DFT results

* clean Mo(110), tetrakis(dimethylamido)hafnium adsorbed on a full inhibitor layer of acetylacetone (enol) (bound by Hacac → C5H7O2* + ½ H2; 3.3 per nm²), less one molecule per cell,, supercell area of 1.54 nm²: r2SCAN+rVV10 shortest distance from the molecule's H to an inhibitor's O 2.41 angstrom, vertical distance of the precursor's Hf above the undisturbed layer's highest heavy atom 3.0 angstrom, Bader net charge of the adsorbate -0.01 e
* β-silicon nitride, interstitial silicon, charge -3, spin 1/2, about C3h symmetry, nucleus: Si with 4 N at 1.81 to 1.94 Å and 1 Si at 2.34 Å, 2.34 Å from the atom with the most spin, mean of 3 alike: PBEsol on HSE06 geometries (remark: the isotropic part lacks core polarization) ²⁹Si Fermi contact term 25.9 MHz, axial component b of the ²⁹Si hyperfine tensor (A∥ = a + 2b) 1.07 MHz
* electron-impact production of F⁺ from gaseous BeF with neutral Be and 2 free electrons in the final state: r2SCAN-D4//ωB97X-D3(BJ) (remark: not checked against measurements) thermochemical reaction threshold ΔE(0 K) 23.63 eV
* a-In–Ga–Zn–O with cation ratio In:Ga:Zn = 1:3:6, Ga atom (neighbours O at 1.83, 1.87 and 1.88 Å; nearest metal Ga at 2.90 Å; 4.12 Å from the defect) with the most spin in its sphere at an O vacancy holding one H (charge 0; as H on metal; the missing O was bonded to 1 Ga and 3 Zn; nearest metals Ga at 1.8 Å, Zn at 1.9 Å, Zn at 2.2 Å, Zn at 2.7 Å and Zn at 3.3 Å): LAK on r2SCAN geometries (remark: not checked against measurements; a learned potential made the glass; the isotropic part lacks core polarization; this form is never the stable one in HSE06) isotropic average Tr(A)/3 of the ⁶⁹Ga hyperfine tensor 2589 MHz, ⁶⁹Ga principal hyperfine coupling (smallest in magnitude) 2504 MHz, intermediate-magnitude principal value of the ⁶⁹Ga hyperfine tensor 2506 MHz, ⁶⁹Ga hyperfine principal value (largest in magnitude) 2757 MHz
* surface of dried amorphous SiO2, with exposed Si atoms under strain and 1.4 free OH per square nanometre, surface O atom (bonded to 2 Si, and to Al of the adsorbate; 0.8 Å below the adsorbate-free surface's top heavy atom) beside reacted AlCl3 (split into AlCl2 (on O) and Cl (on Si)), surface coverage 0.69 nm⁻²: r2SCAN+rVV10 (remark: one small patch, and a learned potential made the glass; the surface is metastable, as it has a lower form; other products may be lower) distance from O to its nearest bonded Si neighbour 1.76 angstrom, largest bond length d(O–Si) 1.78 angstrom, bond length between surface O and adsorbate Al 1.93 angstrom
* orthorhombic antimony triselenide [Pnma, orthorhombic], selenium-site hydrogen, 4c site, 3-fold coordinated by antimony, average site–Sb distance 2.87 Å: r2SCAN+rVV10 with HSE06 band edges (remark: this method missed its lab check on levels) zero-phonon line (ZPL) for hole capture at q = -1 0.89 eV, relaxation energy for hole capture in charge state -1 0.50 eV, mean phonon energy of the q → q + 1 hole-capture transition with q = -1 12 meV, lower limit of the Huang-Rhys parameter for hole capture at q = -1 43.3, classical activation barrier to radiationless hole capture at a centre of charge -1 0.08 eV, FWHM at 300 K of the luminescence from hole capture by a centre of charge -1 0.38 eV
* LiIr [P-6m2]: TASK (remark: not checked against measurements) total Fermi surface area, summed over both spins 38.1 Å⁻², ⟨v_F⟩ 9.04 ×10⁵ m/s, electronic density of states at the Fermi energy, N(E_F) 0.541 states/(eV atom)
* surface reaction SiCl2_ads → SiCl_ads + Cl_ads on Ru(0001) with 15.7 × 10¹⁴ cm⁻² of preadsorbed Si, A = 1.02 nm²: rev-vdW-DF2 (remark: the layer is metastable) Cl-Si bond length in the transition state (breaking bond) 2.34 angstrom, ν‡ (magnitude of the imaginary frequency, fixed slab) 99 cm-1, Q_ads^TS (Bader, net) -0.22 e, ΔZPE‡ (forward) -0.01 eV
* amorphous TiO2 surface bearing 4.1 OH groups per nm², reaction O-H* + Ru(cymene)(chd) → O-Ru(chd)(cymene·H)* (Ru(cymene)(chd) = (1,3-cyclohexadiene)(p-cymene)ruthenium), supercell area of 1.46 nm²: rev-vdW-DF2//r2SCAN+rVV10 (remark: r2SCAN+rVV10 missed its lab check on barriers; a lower path may exist; one patch of a glass that a learned potential made) ΔE‡ (from the adsorbed state) 1.52 eV, transition-state energy referenced to the reactants at infinite separation 0.39 eV
* reaction Ti(CH3CH(CH2)CH3)I3* → Ti(CH3C(CH2)CH3)I3* + H* on Al-terminated γ-TiAl(110): rev-vdW-DF2 (remark: further bonds break past the saddle) C-H bond length in the transition state (breaking bond) 1.76 angstrom, ν‡ (magnitude of the imaginary frequency, fixed slab) 967 cm-1, Q_ads^TS (Bader, net) -1.91 e, ΔZPE‡ (forward) -0.22 eV
* Si(001)-(2×1) with all other surface sites capped by H, reaction GeH2* → Ge* + H2(g) (elimination from an adsorbed fragment; the group's H leaves with one of its own H atoms) bridging neighbouring atoms of two dimers in one row (Si and Si), surface supercell of 2.36 nm²: transition-state theory on RPBE//r2SCAN+rVV10 (remark: not checked against measurements) log10 k (k in s⁻¹) at 400 °C 2.8, log10 k (k in s⁻¹) at 600 °C 5.3, log10 k (k in s⁻¹) at 800 °C 6.9, log10 k (k in s⁻¹) at 1000 °C 8.0
* 3C-silicon carbide [F-43m, cubic], pair made of a carbon vacancy defect and a silicon vacancy defect, 3C polytype, charge +1, spin 3/2, about C3v symmetry, nucleus: C with 4 Si at 1.88 to 1.89 Å, 2.92 Å from the atom with the most spin, mean of 6 alike: hybrid DFT (HSE06) (remark: a state with opposed spins is lower; not HSE06's ground state) ¹³C hyperfine A-tensor eigenvalue closest to zero 4.31 MHz, middle principal component of the carbon-13 HFC tensor (ordered by magnitude) 4.36 MHz, ¹³C hyperfine principal value A_zz (largest in magnitude) 9.03 MHz, core-polarization contribution to the ¹³C isotropic hyperfine coupling constant -1.50 MHz
* amorphous Al2O3 on amorphous In3GaZn2O8, added N atom (bonded to 1 O at 1.54 Å and 3 Al at 1.87 to 2.01 Å; 5.2 Å into the amorphous Al2O3 from the interface) at an O vacancy with added N (charge +1; 5.2 Å into the amorphous Al2O3 from the interface) in a stack: r2SCAN ΔSCF on HSE06 geometries (remark: atoms' shifts narrowly missed their lab check; one small model of the interface; includes a wider rearrangement of the stack; a final state kept from drawing electrons into an empty level) E_CL(N 1s) − E_VBM(a-In3GaZn2O8) on a binding-energy scale calibrated to one measured line 397.39 eV
* CH2CH(ads) → C2H2(ads) + H(ads) on Si-terminated tetragonal WSi2(112): harmonic transition-state theory on r2SCAN+rVV10//rev-vdW-DF2 (remark: the same calculation in rev-vdW-DF2 missed its lab check on barriers) log10 k_fwd (s⁻¹) at 200 °C -2.4, log10 k_fwd (s⁻¹) at 300 °C 0.2, log10 k_fwd (s⁻¹) at 400 °C 2.1, log10 of the reverse rate constant in s⁻¹ at 300 °C, per site at unit coverages -1.8
* freestanding HfO2 membrane with (111) faces and 5 cation layers, derived from the polar oIII polymorph (Pca2_1), polar axis along c, 4 H2O adsorbed on each surface per 45 Å² cell: r2SCAN+rVV10 (remark: not checked against measurements) effective coordination number in cation layer 1, counted from the positively polarized surface 6.4, effective coordination number in cation layer 2, counted from the positively polarized surface 6.6, effective coordination number in cation layer 3, counted from the positively polarized surface 6.6, effective coordination number in cation layer 4, counted from the positively polarized surface 6.6, effective coordination number in cation layer 5, counted from the positively polarized surface 6.6
* a-In–Ga–Zn–O with cation ratio In:Ga:Zn = 1:3:2, O atom (bonded to 3 Ga and 1 Zn; 2.89 Å from the defect) at an O vacancy holding two H (charge +2; as one H on metal and a hydroxyl; the missing O was bonded to 1 Ga and 3 Zn; nearest metals Ga at 1.7 Å, Zn at 2.1 Å, Zn at 2.2 Å, Zn at 2.7 Å and Ga at 3.0 Å): DFT (r2SCAN) (remark: not checked against measurements; a learned potential made the glass; includes a lasting rearrangement of the glass; without the cell's charged background, about 0.2 eV higher per unit of positive charge; with the core hole its sign may differ) initial-state ΔBE(O 1s) vs. the O mean in the defect-free film 1.04 eV, initial-state contribution to the O 1s binding energy shift, referenced to the same atom with no defect present 0.21 eV
* the gas-phase reaction Co(CO)2(NO)(OH2) → Co(CO)(NO)(OH2) + CO: ωB97M(2)//PBE0-D3(BJ) (remark: this method missed its lab check; the functionals disagree widely) BDE at 298 K 165.6 kJ/mol
* isolated neutral Re–Re diatomic system, lowest-lying state found, measured from the free-atom dissociation limit: scalar-relativistic r2SCAN (remark: not checked against measurements; lacks spin-orbit coupling, which matters here) V(r = 1.8 Å) -1.023 eV, V(r = 2 Å) -2.989 eV
* NbOCl⁻ + Cl dissociation channel of electron attachment to an isolated NbOCl2 molecule: ωB97M-V//ωB97X-D3(BJ) (remark: not checked against measurements) thermochemical reaction threshold ΔE(0 K) 3.18 eV
* breakdown of Al(C2H5)Cl2 already adsorbed on Al/Co-terminated CoAl(110) into AlCl2* and C2H5*: harmonic transition-state theory on r2SCAN+rVV10//rev-vdW-DF2 (remark: the same calculation in rev-vdW-DF2 missed its lab check on barriers; the slab's lower magnetic state isn't used) log10 k_fwd (s⁻¹) at 200 °C 10.2, log10 k_fwd (s⁻¹) at 300 °C 10.5, log10 k_fwd (s⁻¹) at 400 °C 10.7, log10 of the reverse rate constant in s⁻¹ at 300 °C, per site at unit coverages 5.7, common logarithm of the reaction probability per molecule striking the surface from the gas at 300 °C 0.0
* tungsten (W) [Im-3m, cubic], [1-11]-oriented step edge on the (110) face, unreconstructed monatomic step, vicinal (4 3 -1) surface, terrace width 9.0 Å, W atom with coordination number 12 (cutoff 3.28 Å): DFT (PBEsol) outward displacement from the bulk position normal to the vicinal surface 0.05 angstrom, average change from bulk in the lengths of bonds to neighboring atoms -0.2 %, mean energy of the filled d states (E_F set to zero) -2.65 eV
* aluminum diboride (AlB2) [P6/mmm, hexagonal], (11-20) surface orientation, [0001] transport direction, no grain boundaries, purely diffuse surface scattering: r2SCAN + a Boltzmann size-effect model (remark: not checked against measurements; its bulk resistivity comes from a calculation that missed its lab check) resistivity at 295 K for a film thickness of 5 nm 8.47 micro-ohm cm, resistivity at 295 K for a film thickness of 10 nm 6.46 micro-ohm cm, resistivity at 295 K for a film thickness of 20 nm 5.12 micro-ohm cm
* aqueous C3H5O3⁻, singlet, protonated at alcohol O; ligand, in any protonation state: L-lactate: ωB97M-V/SMD//B3LYP-D4 with no outer waters HOMO energy -9.584 eV, ε_LUMO (orbital may be diffuse) 1.134 eV, continuum solvation free energy ΔG_solv -272.2 kJ/mol, dipole moment (origin at the center of mass) 5.83 D
* gas-phase dissociative electron attachment e⁻ + HfCp(NMe2)3 → HfCp(NMe2)2⁻ + NMe2: r2SCAN-D4//ωB97X-D3(BJ) (remark: not checked against measurements) thermochemical reaction threshold ΔE(0 K) 3.62 eV